DFT results

ordered In0.5Al0.5Te (R3m, rhombohedral); r2SCAN; density of states within about 0.2 eV of the Fermi level 0.183 states/eV per atom; mean Fermi velocity 5.708 10⁵ m/s; energy relative to the I4/mcm structure 107.5 meV/atom
Pd4Cu3Sn2 (C2/m), -1% biaxial strain in the (100) plane; PBEsol; density of states within about 0.2 eV of the Fermi level 0.282 states/eV per atom; energy relative to the unstrained cell 2.305 meV/atom; mean in-plane stress, positive in tension -2.553 GPa
MoCo5 (Cmmm, orthorhombic), +1.5% biaxial strain in the (100) plane; BEEF-vdW; density of states within about 0.2 eV of the Fermi level 1.173 states/eV per atom; spin polarisation near the Fermi level -45.98 %; largest spin moment on one atom 1.419 μB
Li8Cu (I4/mmm, tetragonal); r2SCAN; density of states within about 0.2 eV of the Fermi level 0.433 states/eV per atom
YTiH6 (Fm-3m); r2SCAN; density of states within about 0.2 eV of the Fermi level 0.614 states/eV per atom; spin polarisation near the Fermi level 98.65 %; largest spin moment on one atom 0.700 μB
Sc2CoGa (P4/mmm); LDA; density of states within about 0.2 eV of the Fermi level 0.658 states/eV per atom; mean Fermi velocity 3.761 10⁵ m/s; largest spin moment on one atom 0.000 μB
Cr2In2C (P6_3/mmc, hexagonal), on the lattice of Mo2In2C; PBEsol; density of states within about 0.2 eV of the Fermi level 0.878 states/eV per atom; spin polarisation near the Fermi level 9.14 %; largest spin moment on one atom 1.058 μB
MnPtGe (P6_3/mmc, hexagonal); r2SCAN; density of states within about 0.2 eV of the Fermi level 0.389 states/eV per atom; spin polarisation near the Fermi level -3.11 %; shear modulus (Hill average) 32.85 GPa; Young's modulus (Hill average) 90.77 GPa; elastic constant C11 222.4 GPa; elastic constant C12 154.9 GPa
Hf3Pd2Al3 (P-62m, hexagonal); HSE12s; density of states within about 0.2 eV of the Fermi level 0.461 states/eV per atom
InGa2 (I4/mmm, tetragonal), +3% biaxial strain in the (001) plane; LDA; density of states within about 0.2 eV of the Fermi level 0.427 states/eV per atom; mean Fermi velocity 13.01 10⁵ m/s
TaPt7 (Fm-3m, cubic); MS2; density of states within about 0.2 eV of the Fermi level 0.924 states/eV per atom
B2 RuGa (Pm-3m, cubic), -0.75% biaxial strain in the (001) plane; HSEsol; density of states within about 0.2 eV of the Fermi level 0.527 states/eV per atom; mean Fermi velocity 8.273 10⁵ m/s
TaWCN (P3m1); r2SCAN; density of states within about 0.2 eV of the Fermi level 0.364 states/eV per atom
LuMgSn2 (P4/nmm, tetragonal); optB88-vdW; density of states within about 0.2 eV of the Fermi level 0.512 states/eV per atom
VC (Cmcm, orthorhombic); AM05; density of states within about 0.2 eV of the Fermi level 0.515 states/eV per atom; mean Fermi velocity 4.623 10⁵ m/s
MnAl6Pb2 (P-62m, hexagonal); r2SCAN+rVV10; density of states within about 0.2 eV of the Fermi level 0.342 states/eV per atom; spin polarisation near the Fermi level -24.75 %; largest spin moment on one atom 1.431 μB
Nb4Mo3Ni2 (P-3m1, trigonal); PBEsol; density of states within about 0.2 eV of the Fermi level 1.109 states/eV per atom
SrCuSe2 (Cmcm, orthorhombic); rVV10; density of states within about 0.2 eV of the Fermi level 0.143 states/eV per atom
V8Zn (I4/mmm, tetragonal); vdW-DF3-opt1; density of states within about 0.2 eV of the Fermi level 1.204 states/eV per atom
Ti2MoGa2 (P4/mbm, tetragonal); PBEsol; density of states within about 0.2 eV of the Fermi level 0.666 states/eV per atom
Mg2Ni2Ga3 (C2/m, monoclinic), on the lattice of Mg2Ir2Ga3; r2SCAN; density of states within about 0.2 eV of the Fermi level 0.330 states/eV per atom
Ti3MoAl2 (Cmmm, orthorhombic), on the lattice of Ti3MoGa2; r2SCAN; density of states within about 0.2 eV of the Fermi level 0.404 states/eV per atom; shear modulus (Hill average) 66.03 GPa; Young's modulus (Hill average) 173.4 GPa; Poisson's ratio (Hill average) 0.313; longitudinal speed of sound in a polycrystal 6.821 km/s; transverse speed of sound in a polycrystal 3.560 km/s
TiNbNiAl5 (P2, monoclinic); MS-PBEl; density of states within about 0.2 eV of the Fermi level 0.666 states/eV per atom
RePd6Au2 (C2/m), +1% biaxial strain in the (010) plane; TPSS; density of states within about 0.2 eV of the Fermi level 1.179 states/eV per atom
NiRu (Pm-3m, cubic); HSE06; density of states within about 0.2 eV of the Fermi level 0.661 states/eV per atom; mean Fermi velocity 7.657 10⁵ m/s
Sc5P4Se (Immm, orthorhombic); PBEsol; density of states within about 0.2 eV of the Fermi level 0.181 states/eV per atom
FePd4In5 (P4/mmm, tetragonal); BEEF-vdW; density of states within about 0.2 eV of the Fermi level 0.526 states/eV per atom; spin polarisation near the Fermi level -33.43 %; largest spin moment on one atom 2.448 μB
kotulskite (PdTe) (P63/mmc), +2.25% shear strain between [1-100] and [0001]; TASK; density of states within about 0.2 eV of the Fermi level 0.482 states/eV per atom; mean Fermi velocity 6.127 10⁵ m/s
WRu (Pm-3m, cubic); mBEEF; density of states within about 0.2 eV of the Fermi level 1.237 states/eV per atom; mean Fermi velocity 4.735 10⁵ m/s; spin polarisation near the Fermi level 25.86 %; largest spin moment on one atom 0.653 μB
V3Cr3Ge2 (R32, rhombohedral); r2SCAN+rVV10; density of states within about 0.2 eV of the Fermi level 0.462 states/eV per atom
Zr2Ti4GeAs2 (Amm2, orthorhombic), at 1.5 GPa; PBEsol; density of states within about 0.2 eV of the Fermi level 0.577 states/eV per atom
Ti5Nb (Amm2, orthorhombic), -3% uniaxial strain along [001]; BLYP; density of states within about 0.2 eV of the Fermi level 1.430 states/eV per atom